First-principles data

ωB97M-V//r2SCAN+rVV10 gives the ligand transfer F* + TiCl4 → Cl* + TiFCl3, which hands Cl to a top Zr atom (originally bonded to 5 F and 3 O; already with 2 Cl in place of as many F) on fluorinated monoclinic ZrO2(-111) surface at a F coverage of 18.0 nm⁻² (1.33 nm² supercell) (remark: r2SCAN+rVV10 missed its lab check on barriers; a lower path may exist; other bonds change too; the ligand ends on another atom; the products lie above the transition state; the saddle covers only part of the step; the starting surface has a lower form; the surface is metastable, as it has a lower form) a highest overall barrier between any state and a later state, with the desorption step counted of 1.39 eV. HSE06-D3(BJ)//r2SCAN+rVV10 gives the reaction H(g) + SiH2Cl* → SiH2* + HCl(g) (abstraction by a radical) at a surface Si atom on otherwise H-terminated 4H-SiC(0001) (H on an adjacent Si, 0.98 nm² surface cell) (remark: r2SCAN+rVV10 missed its lab check on barriers) an energy barrier measured from the adsorbed state of 0.45 eV, a transition state energy with respect to the isolated reactants of 0.45 eV, a reverse barrier from the adsorbed products of 0.74 eV and an energetic span δE, max(E_j − E_i) with state j after state i, desorption included of 0.45 eV. r2SCAN-D4//rev-vdW-DF2 predicts that solid Pd(C10H5F7NO)2 (C10H5F7NO has SMILES [O-]C(=Cc1ccccn1)C(F)(F)C(F)(F)C(F)(F)F) (molecular solid crystallizing in P21/c, primitive cell containing 2 formula units) (remark: the same calculation in rev-vdW-DF2 missed its lab check on differences between like compounds) has a subl. enthalpy (298 K) of 153.8 kJ mol⁻¹. PBE0-D3(BJ)//ωB97X-D3(BJ) predicts that the gas-phase silylation MnCp2 + SiH4 → Mn(SiH3)Cp + CpH (remark: not checked against measurements; a ground state's spin is unsure) has an activation enthalpy at 298 K (from separated reactants, sextet path) of 109.8 kJ/mol.